Calculated properties

Compound	Symmetry	Case	Functional	CBM depth below vacuum [eV]	expt.
ilmenite-type SnTiO3	R-3	sheet, 2 layers	HSE	2.89	-
(100)-oriented LaSeO3F surface	P-1, #2	9.2 Å thick	GGA-PBEsol	2.66	-
LiAlSe2 (lithium aluminum diselenide)	I-42d, #122	(110)-oriented surface, 8.3 Å thick	r²SCAN	3.01	-
CdHg2Zn2Te5	I-4m2	(100) surface, 6.7 Å film	HSE	3.74	-
BaLaNO	R3m	(11-20) surface, 9.4 Å film	r2SCAN+rVV10	1.19	-
(010)-oriented CaZnAs surface	C2/m, #12	6.3 Å thick	HSE12s	3.10	-
InS (indium(II) sulfide)	-	freestanding sheet	rSCAN	4.50	-
NaSrBi	-	(10-10)-cut slab, ~7 Å thick, indexed on the ordered crystal's axes	r²SCAN	2.72	-
(100)-oriented ScTaCo2Bi2 surface	Pmn21, #31	8.6 Å thick	r²SCAN	3.91	-
(100)-oriented Li2CdSiS4 surface	I-4, #82	8.4 Å thick	GGA-PBEsol	2.99	-
(10-11)-oriented zinc metagermanate ilmenite surface	-	8.2 Å thick	HSE	4.67	-
(110)-oriented BeGeAs2 surface	I-42d, #122	15.3 Å thick	TASK	4.47	-
(010)-oriented PbSnSTe surface	Cm, #8	8.6 Å thick	r²SCAN	3.61	-
Sn2OFBr	Cmme	(110) surface, 7.7 Å film	r2SCAN+D3(BJ)-ATM	3.22	-
(11-20)-oriented rh-indium sesquioxide surface	-	11.0 Å thick	HSE	5.54	In2O3 (Ia-3): electron affinity 4.5 eV
(11-20)-oriented MgZn2O3 surface	P-3m1, #164	9.0 Å thick	r2SCAN+D3(BJ)	3.83	-